Simulation summary

A surface Ga atom (bonded to 4 O, and to N of the adsorbate; 0.2 Å below the adsorbate-free surface's top heavy atom) beside reacted SiMe2(NMe2)2 (split into C4H12NSi (on Ga and O) and C2H6N (on Ga)) on β-Ga$_2$O$_3$ (010) surface without adsorbates (coverage 0.73 per nm²) was studied in HSE06 ΔSCF on r²SCAN+rVV10 geometries (remark: its lab check passed, but had no case like this; the surface is metastable, as it has a lower form; its calibration, in a metal, may not carry over; other products may be lower), where its Ga 2p3/2 core ionization energy (relative to the vacuum level of the surface with no adsorbate, calibrated using one experimental peak) equals 1123.28 eV.
A surface Ga atom (bonded to 3 N, and to O of the adsorbate; 0.1 Å below the adsorbate-free surface's top heavy atom) beside intact adsorbed hexafluoroacetylacetone (enol) on clean GaN(10-10) surface (coverage 1.01 per nm²) was studied in PBEsol ΔSCF on r²SCAN+rVV10 geometries (remark: its lab check passed, but had no case like this; its calibration, in a metal, may not carry over; at best metastable, as a reacted form is lower), where its Ga 2p3/2 core ionization energy (relative to the vacuum level of the surface with no adsorbate, calibrated using one experimental peak) equals 1121.90 eV.